Simulation summary

With r²SCAN+rVV10, we obtain for cubic rhodium silicide (100) grown on cubic lanthanum phosphide (100) a smallest cross-interface atomic separation of 2.40 Å and an interface dipole potential of 1.01 eV.

With r²SCAN+rVV10, we obtain for CuAu-type NbIr (100) grown on cubic gallium phosphide (110) a smallest cross-interface atomic separation of 2.23 Å and an interface dipole potential of -0.06 eV.

With r²SCAN+rVV10, we obtain for cubic ZrRh3 (100) grown on orthorhombic palladium disulfide (001) a smallest cross-interface atomic separation of 2.31 Å and an interface dipole potential of -0.11 eV.

Calculations on Pm-3m CoAl(110) on Pm-3m Ca3PN(110) with r²SCAN+rVV10 yield a smallest cross-interface atomic separation of 2.76 Å and an interface dipole potential of 2.76 eV.

With r²SCAN+rVV10, we obtain for I4/mmm Y2BiO2(101) on I-42d CuBSe2(110) a smallest cross-interface atomic separation of 2.10 Å and an interface dipole potential of -2.11 eV.

With r²SCAN+rVV10, we obtain for tetragonal molybdenum dioxide (100) grown on orthorhombic SrSi6N8 (010) a smallest cross-interface atomic separation of 1.60 Å and an interface dipole potential of 1.94 eV.

With r²SCAN+rVV10, we obtain for hexagonal Hf5Ge3 (10-10) grown on double perovskite tricalcium tungstate (010) a smallest cross-interface atomic separation of 1.91 Å and an interface dipole potential of 0.80 eV.

Calculations on tetragonal tungsten disilicide (001) grown on cubic germanium telluride (100) with r²SCAN+rVV10 yield a smallest cross-interface atomic separation of 2.42 Å and an interface dipole potential of 0.27 eV.

With r²SCAN+rVV10, we obtain for tetragonal diplatinum silicide (100) grown on tetragonal strontium orthotitanate (001) a smallest cross-interface atomic separation of 1.66 Å and an interface dipole potential of 3.13 eV.

With r²SCAN+rVV10, we obtain for tetragonal Ti5Si4 (001) grown on tetragonal Rb2HgO2 (001) a smallest cross-interface atomic separation of 1.75 Å and an interface dipole potential of 2.71 eV.

With r²SCAN+rVV10, we obtain for P-62m Pd2Ge(10-10) on Fm-3m SrS(100) a smallest cross-interface atomic separation of 2.53 Å and an interface dipole potential of 1.67 eV.

Calculations on MgCu2-type YPt2 (111) grown on rhombohedral indium monoselenide (0001) with r²SCAN+rVV10 yield a smallest cross-interface atomic separation of 2.46 Å and an interface dipole potential of -1.34 eV.

Calculations on tetragonal Zr5Te4 (110) grown on tetragonal platinum(II) sulfide (110) with r²SCAN+rVV10 yield a smallest cross-interface atomic separation of 2.56 Å and an interface dipole potential of -1.74 eV.

With r²SCAN+rVV10, we obtain for tetragonal hafnium dihydride (101) grown on cubic carbon (100) a smallest cross-interface atomic separation of 2.09 Å and an interface dipole potential of -1.77 eV.

Calculations on body-centered cubic niobium (110) grown on tetragonal CsAgO (101) with r²SCAN+rVV10 yield a smallest cross-interface atomic separation of 2.02 Å and an interface dipole potential of 3.45 eV.

Calculations on P63/mmc NbSe2(0001) on C2/c Ta2O5(111) with r²SCAN+rVV10 yield a smallest cross-interface atomic separation of 2.92 Å and an interface dipole potential of -0.23 eV.